First-principles data

r2SCAN+U gives CrMn3Ni2O24P6 in P1 a width of the fully spin-polarized energy window below the VBM of 0.28 eV and a spin splitting between the conduction band edges of 0.24 eV.

r2SCAN+U gives NiIrF6 in P-31c a width of the fully spin-polarized energy window below the VBM of 0.15 eV and a spin splitting between the conduction band edges of 2.36 eV.

r2SCAN+U predicts that MnPuF6·3H2O in Cc has a width of the fully spin-polarized energy window below the VBM of 2.55 eV and a spin splitting between the conduction band edges of 1.08 eV.

r2SCAN+U predicts that BiNiO8V2 in P-3m1 has a width of the fully spin-polarized energy window below the VBM of 0.60 eV and a spin splitting between the conduction band edges of 2.68 eV.

r2SCAN+rVV10 gives CrPSe3 in Pnma a width of the fully spin-polarized energy window below the VBM of 0.21 eV and a spin splitting between the conduction band edges of 0.04 eV.

r2SCAN+U predicts that Ca2MnNpO6 in R-3 has a width of the fully spin-polarized energy window below the VBM of 1.83 eV and a spin splitting between the conduction band edges of 0.56 eV.

r2SCAN+U+rVV10 predicts that O7V3 in P1 has a width of the fully spin-polarized energy window below the VBM of 0.08 eV and a spin splitting between the conduction band edges of 0.05 eV.

r2SCAN+U gives K2FePuO6 in Fm-3m a width of the fully spin-polarized energy window below the VBM of 0.09 eV and a spin splitting between the conduction band edges of 0.14 eV.

DFT (r2SCAN) gives F6KLiRe in P-31c a width of the fully spin-polarized energy window below the VBM of 3.91 eV and a spin splitting between the conduction band edges of 1.56 eV.

DFT (r2SCAN) predicts that Sr2CuF6 in Cmce has a width of the fully spin-polarized energy window below the VBM of 0.02 eV and a spin splitting between the conduction band edges of 2.88 eV.

r2SCAN+U gives Cl12Hg2KNp3 in C2/m a width of the fully spin-polarized energy window below the VBM of 0.20 eV and a spin splitting between the conduction band edges of 0.94 eV.

r2SCAN+U gives K2O14Pu3Se2 in P-1 a width of the fully spin-polarized energy window below the VBM of 0.26 eV and a spin splitting between the conduction band edges of 0.48 eV.

r2SCAN+rVV10 gives CeK3Sb2Te6 in C2/m a width of the fully spin-polarized energy window below the VBM of 0.69 eV and a spin splitting between the conduction band edges of 0.10 eV.

DFT (r2SCAN) predicts that Gd2O7Ti2 in Cmc21 has a width of the fully spin-polarized energy window below the VBM of 0.18 eV and a spin splitting between the conduction band edges of 0.03 eV.

r2SCAN+U gives F6Fr2NaV in C2/m a width of the fully spin-polarized energy window below the VBM of 3.33 eV and a spin splitting between the conduction band edges of 1.25 eV.

r2SCAN+U gives O24P6Sb3W in R3 a width of the fully spin-polarized energy window below the VBM of 0.77 eV and a spin splitting between the conduction band edges of 0.53 eV.

r2SCAN+U predicts that CsF3Fe in C2/c has a width of the fully spin-polarized energy window below the VBM of 0.19 eV and a spin splitting between the conduction band edges of 0.10 eV.

DFT (r2SCAN) predicts that CaLa2O6Rh in P21/c has a width of the fully spin-polarized energy window below the VBM of 0.23 eV and a spin splitting between the conduction band edges of 2.07 eV.

r2SCAN+U+rVV10 gives KVCl4 in I41/amd a width of the fully spin-polarized energy window below the VBM of 1.66 eV and a spin splitting between the conduction band edges of 0.93 eV.

r2SCAN+U predicts that F5NaORb2V in I4mm has a width of the fully spin-polarized energy window below the VBM of 2.36 eV and a spin splitting between the conduction band edges of 0.79 eV.

r2SCAN+rVV10 gives Li3CmI6 in C2 a width of the fully spin-polarized energy window below the VBM of 0.22 eV and a spin splitting between the conduction band edges of 0.68 eV.

r2SCAN+U gives MgO16Ti3V5 in P1 a width of the fully spin-polarized energy window below the VBM of 2.08 eV and a spin splitting between the conduction band edges of 0.61 eV.

r2SCAN+rVV10 gives C7H5FN3S4 in P-421m a width of the fully spin-polarized energy window below the VBM of 0.65 eV and a spin splitting between the conduction band edges of 1.02 eV.

r2SCAN+U+rVV10 gives Cl6CuRbRh in C2 a width of the fully spin-polarized energy window below the VBM of 0.05 eV and a spin splitting between the conduction band edges of 1.29 eV.